DFT results

* single Ru adatom on W(110) with Ti in a quarter of its top layer: r2SCAN+rVV10 (remark: the added element's arrangement is assumed) distance to the nearest W atom (at its lowest site) 2.40 Å, height above the clean surface's outermost atom (at its lowest site) 1.69 Å, Bader charge (at its lowest site) -0.76 e, magnitude of its Hirshfeld spin moment (at its lowest site) 0.00 μB
* fourth transition state in the aqueous cleavage of the Zr-O bond of Zr(OH)3-OSi(OH)3 (a cluster model of a silicate of Zr) by HF2⁻, 3 further explicit waters, etchant at 1 mol/L, a path on which the metal first binds the new group; at this point: Zr-O breaks: B3LYP-D4/C-PCM Zr-O distance (bond to the leaving group) 3.161 Å, magnitude of the imaginary frequency 48 cm-1
* hydrogen interstitial (H_i) in a-InGaZnO4 quenched at a rate of 270 K/ps, sample-averaged: HSE06 (relaxed in HSE06) + transition-state theory with r2SCAN prefactors (remark: a learned potential made the glass; the activation energy is too high, to judge by measurements) log10 of the defect's diffusivity in cm²/s (charge +1, at 100 °C) -19.1, log10 of the defect's diffusivity in cm²/s (charge +1, at 200 °C) -15.4, log10 of the defect's diffusivity in cm²/s (charge +1, at 300 °C) -12.9, log10 of the defect's diffusivity in cm²/s (charge +1, at 400 °C) -11.2
* C54-TiSi2, V_{Ti}-Sn_{Ti} pair, at the energy minimum of the migration path: r2SCAN (remark: a rival form or path lies close; not checked against measurements) lowest principal value of the elastic dipole (positive if it expands the crystal) 0.8 eV, middle principal value of the elastic dipole (positive if it expands the crystal) 10.0 eV, highest principal value of the elastic dipole (positive if it expands the crystal) 13.5 eV
* B4 ZnO, V_{Zn}-Cu_{Zn} pair, charge -1, spin 1, about Cs symmetry, nucleus: Zn with 4 O at 1.96 to 2.01 Å, 3.28 Å from the atom with the most spin, mean of 2 alike: PBEsol on HSE06 geometries quadrupole coupling eQVzz/h of ⁶⁷Zn 5.50 MHz, net spin on the atom (in its Voronoi cell) 0.005 electrons
* amorphous ternary oxide containing indium and gallium in a mole ratio of 3 to 1, In atom (bonded to 5 O; 3.42 Å from the defect) at an O vacancy holding one H (charge +1; as H on metal; the missing O was bonded to 4 In; nearest metals In at 2.0 Å, In at 2.4 Å, In at 2.5 Å, In at 2.6 Å and In at 3.2 Å): r2SCAN (remark: such values missed their lab check, which had only other elements; a learned potential made the glass) quadrupole coupling C_Q of ¹¹⁵In 281 MHz, field-gradient asymmetry η 0.40
* pristine m-HfO2(-111) surface, band of the rock of CH3 bonded to N (the 2nd highest in wavenumber of 3 such; 3 modes per cell) at the reacting site after the step SiMe3(NMe2) → SiMe3* + NMe2*, in-plane cell area of 1.3 nm²: r2SCAN+rVV10 (remark: the product may have lower forms) share of the named motion in the band 71 %
* splitting of surface-bound SiOC(CH3)(CHC(CH3)(O)) into surface-bound acac and one Si adatom on the (10-15) face of Ru, acac: acetylacetonate: r2SCAN+rVV10//rev-vdW-DF2 (remark: not checked against measurements) reaction energy (each species adsorbed separately) -0.25 eV
* H_i near the a-Al2O3/a-InGa3Zn2O8 interface, d = 5.7 Å from interface 2 into a-Al2O3, bonding: 1 O (q = +1), 2 Al (q = -1), E_F = VBM of a-InGa3Zn2O8, reference: molecular H2: HSE06 (remark: one site in one model; not checked against measurements) formation energy (charge +1) -3.14 eV, formation energy (charge 0) 2.51 eV
* amorphous SiO2 with 4.1 OH per nm², HfCl4 adsorbed on a full inhibitor layer of CF3COOH (bound by CF3COOH + OH* → C2O2F3* + H2O; 3.4 per nm²), 1.45 nm² cell, gas at 10 Pa: transition-state theory on optB88-vdW//r2SCAN+rVV10 (remark: not checked against measurements; one patch of a glass that a learned potential made; the slab has a lower form; with estimated vibrations) log10 of the equilibrium fractional coverage by the intact molecule, ignoring reactions (250 °C) -6.6
* 2H-AlN, Zr_{Al}, charge state +1: HSE06 (partly with r2SCAN force constants) + T-matrix (remark: not checked against measurements; the defect's scattering is probably a little low; a weak resonance can come from the cell's size) resonant phonon-scattering frequency 4.0 THz
* amorphous Al2O3 with 7.2 OH per nm², reaction O-H* + MoCl5 → O-MoCl4* + HCl at a full inhibitor layer of CF3C2H4SH (bound by CF3C2H4SH + OH* → C3H4SF3* + H2O; 2.7 per nm²), less one molecule per cell,, 1.11 nm² cell, gas at 10 Pa: transition-state theory on r2SCAN+rVV10 (remark: not checked against measurements; an unconfirmed saddle; one patch of a glass that a learned potential made; the slab has a lower form; with estimated vibrations) log10 of the prefactor of the reaction from the adsorbed state in s⁻¹ (400 °C) 13.2, log10 of the rate constant of the reaction from the adsorbed state in s⁻¹ (400 °C) 1.7
* amorphous TiO2 with 4.1 OH/nm², reaction [C4H9S]* + MoO2Cl2 → Cl* + [C4H9S]MoO2Cl at a full inhibitor layer of butanethiol (bound by BuSH + OH* → C4H9S* + H2O; 2.7 per nm²), less one molecule per cell,, in-plane cell area 1.46 nm², pressure of the gas 10 Pa: transition-state theory on rev-vdW-DF2//r2SCAN+rVV10 (remark: not checked against measurements; no saddle was found; one patch of a glass that a learned potential made; the products lie above the transition state; with estimated vibrations) log10 of the reaction probability per collision (400 °C) 0.0
* a free-standing (-101) film of 8 cation layers cut from monoclinic (P21/c) Hf0.5Zr0.5O2, Hf and Zr in alternate planes, with 3 H2O taken up on each face per 35 Å² cell: r2SCAN+rVV10 (remark: not checked against measurements; sensitive to the arrangement of H) magnitude of the difference between its faces' vacuum levels 0.00 eV, change in ionisation energy from the bare film (from the bulk band edge, mean of both faces) -0.35 eV
* diamond-cubic Ge, Ir_{Ge}, spin magnetic moments of 1 and 0 μB in charge states 0 and -1, respectively: r2SCAN (remark: the spin is unsure; one charge would lose its carrier to a band) mass-weighted displacement ΔQ between the charge states (0/-1) 5.76 amu^½ Å, largest displacement of an atom between the charge states (0/-1) 0.22 Å
* gas-phase EI fragmentation pathway OsOF4 + e⁻ → OsOF3 + F⁺ + 2e⁻: B2GP-PLYP-D3(BJ)//ωB97X-D3(BJ) (remark: not checked against measurements) thermochemical threshold energy at 0 K 21.11 eV
* pair of neutral B and Tc atoms in vacuum, energies in the center-of-mass system, classical scattering by the repulsive branch of the lowest state identified: scalar-relativistic CCSD(T) (remark: not checked against measurements) momentum-transfer cross section (at 100 eV) 2.32 Å², momentum-transfer cross section (at 300 eV) 1.34 Å², momentum-transfer cross section (at 1000 eV) 0.611 Å², momentum-transfer cross section (at 3000 eV) 0.263 Å²
* CH2NH on Al/Co-terminated CoAl(110): rev-vdW-DF2 (remark: this method missed its lab check) adsorption energy (negative if bound) -2.01 eV, formation energy (against CH4(g), NH3(g) and H2(g)) 0.40 eV
* cyclo[C(CH2CH3)(O)CHCHCHCHCH]* + * → cyclo[C(CH2CH3)(O)CCHCHCHCH]* + H* over Mo(321): harmonic transition-state theory on optB88-vdW//rev-vdW-DF2 (remark: the same calculation in rev-vdW-DF2 missed its lab check on barriers) log10 of the forward rate constant in s⁻¹ (200 °C) 4.8, log10 of the forward rate constant in s⁻¹ (300 °C) 6.3, log10 of the forward rate constant in s⁻¹ (400 °C) 7.3, log10 of the backward rate constant in s⁻¹ (300 °C, per site at unit coverages) 3.5
* zinc-blende GaP (space group F-43m), vacancy of Ga next to a vacancy of P, charge -1, spin 1/2, about Cs symmetry, nucleus: Ga with 4 P at 2.36 to 2.38 Å, 3.75 Å from the atom with the most spin, mean of 2 alike: HSE06 (remark: this charge is never the stable one; the isotropic part lacks core polarization) isotropic ⁶⁹Ga hyperfine coupling a 44.6 MHz, axial ⁶⁹Ga hyperfine coupling b (A∥ = a + 2b) 2.77 MHz
* CH3NCCH2 adsorbed on RhSi(011) (MnP type, b < a < c setting) with Si termination: rev-vdW-DF2 shortest bond from adsorbate C to surface Si 2.03 Å, shortest bond from adsorbate C to surface Rh 2.06 Å, shortest bond from adsorbate N to surface Si 1.82 Å, C-H bond length within the adsorbate 1.10 Å, C-C bond length within the adsorbate 1.46 Å, longest C-N bond length within the adsorbate 1.46 Å
* Ir(111) slab with a p(2×2) array of O adatoms in threefold fcc positions (¼ monolayer), I atom (in HfI3; bonded to Hf, and to Ir of the surface; one of 2 alike) of reacted HfI4 (split into HfI3 (on Ir and O) and I (on Ir)), 0.98 nm⁻² coverage: r2SCAN ΔSCF on r2SCAN+rVV10 geometries (remark: not checked against measurements; other products may be lower) core-level I 3d5/2 binding-energy shift (relative to I bonded to Hf in gaseous HfI4, after adding the adsorbate-free surface's work function) -1.57 eV, initial-state part of the I 3d5/2 shift (relative to I bonded to Hf in gaseous HfI4, after adding the adsorbate-free surface's work function) 0.76 eV, final-state (screening) part of the I 3d5/2 shift (relative to I bonded to Hf in gaseous HfI4, after adding the adsorbate-free surface's work function) -2.33 eV
* bixbyite In2O3, N_{O}-Ge_{In} pair, q = +3, S = 1/2, 6-fold coordinated In site with a mean O–In distance of 2.19 Å, approximate C1 symmetry: PBEsol on HSE06 geometries net spin on all the Ge atoms 0.00 electrons, net spin on all the In atoms 0.03 electrons, net spin on all the N atoms 0.64 electrons, net spin on all the O atoms 0.34 electrons
* Y2O3 (bixbyite), (111) surface, no adsorbates, reaction YCl3* + pyridine(g) → YCl3(py)* (py = pyridine) at a top Y atom (originally bonded to 5 O), surface area of 1.94 nm² per cell: rev-vdW-DF2//r2SCAN+rVV10 (remark: not checked against measurements; a state may be metastable) reaction energy of the ligand's uptake -0.05 eV